{"compound": "Ru(101̄5): cyclo[CH(CH₂CH₃)CH₂CH₂CH₂CH₂]* → cyclo[C(CH₂CH₃)CH₂CH₂CH₂CH₂]* + H*", "method": "rev-vdW-DF2", "remark": "not checked against measurements", "surface reaction energy ΔE, each adsorbate in its own cell [eV]": -0.37}
{"compound": "dried amorphous SiO2, with strained, exposed Si and 1.4 free OH per nm²", "system": "reaction SiH4 → SiH3* + H*, 1.45 nm² cell", "method": "HSE06-D3(BJ)//r2SCAN+rVV10", "remark": "not checked against measurements; one patch of a glass that a learned potential made; the slab has a lower form", "adsorbed-product state energy with respect to the isolated reactants [eV]": -1.51}
{"compound": "MoO₂I₂* dissociation to MoO₂I* + I* at the (321) surface of molybdenum", "method": "RPBE//rev-vdW-DF2", "remark": "this method puts whole depositions too far uphill", "surface reaction energy ΔE, each adsorbate in its own cell [eV]": -0.24}
{"compound": "CH₂CHCCH(ads) → CHCHCCH(ads) + H(ads) on Si-terminated IrSi(011) (axes b < a < c)", "method": "optB88-vdW//rev-vdW-DF2", "remark": "not checked against measurements", "surface reaction energy ΔE, each adsorbate in its own cell [eV]": 0.08}
{"compound": "bare (110) face of tungsten", "system": "reaction SiH2I2 → SiH2I* + I* at a full inhibitor layer of aniline (bound by aniline → C6H6N* + ½ H2; 2.0 per nm²), less one molecule per cell,, 1.48 nm² cell", "method": "rev-vdW-DF2//r2SCAN+rVV10", "remark": "not checked against measurements; other bonds change too", "adsorbed-product state energy with respect to the isolated reactants [eV]": -4.84}
{"compound": "reaction AlH2* + CuCl* → AlH2Cl* + Cu* on Cu(111)", "method": "RPBE//rev-vdW-DF2", "remark": "this method puts whole depositions too far uphill", "surface reaction energy ΔE, each adsorbate in its own cell [eV]": -0.56}
{"compound": "hydrogenated a-SiCN containing 39 atom % H (Si₃₆N₂₂C₂₈H₅₄ supercell)", "system": "reaction Si-N + HCl → Si-Cl + H-N of one molecule with one Si-N bond, mean over 3 typical bonds", "method": "r2SCAN+rVV10", "remark": "this method missed its lab check on reaction energies; the glass is a bond-switching model; many such bonds gave no path", "Δ_rE relative to the infinitely separated molecule and glass, negative if exoergic [eV]": -0.59}
{"compound": "amorphous SiOCN network in which 11% of the atoms are hydrogen (simulation cell Si₄₀O₄₀N₁₈C₁₀H₁₄)", "system": "reaction Si-C + H2O → Si-OH + H-C of one molecule with one Si-C bond, lowest found in a search over such bonds", "method": "r2SCAN on r2SCAN+rVV10 geometries", "remark": "the same calculation in r2SCAN+rVV10 missed its lab check on reaction energies; the glass is a bond-switching model", "Δ_rE relative to the infinitely separated molecule and glass, negative if exoergic [eV]": -2.96}
{"compound": "P-doped amorphous SiO2 (PSG) with eight Si atoms for every P atom (simulation cell Si₃₂P₄O₇₄)", "system": "reaction Si-O + HCl → Si-Cl + H-O of one molecule with one Si-O bond, mean over 3 typical bonds", "method": "PBE0-D3(BJ) on r2SCAN+rVV10 geometries", "remark": "the same calculation in r2SCAN+rVV10 missed its lab check on reaction energies; the glass is a bond-switching model", "Δ_rE relative to the infinitely separated molecule and glass, negative if exoergic [eV]": 0.72}
{"compound": "elementary step Al(CH₃)₂ClI* + ScI₂* → Al(CH₃)ClI* + Sc(CH₃)I₂* on Al/Sc-terminated Al₃Sc(111)", "method": "rev-vdW-DF2", "remark": "this method puts whole depositions too far uphill", "surface reaction energy ΔE, each adsorbate in its own cell [eV]": -0.58}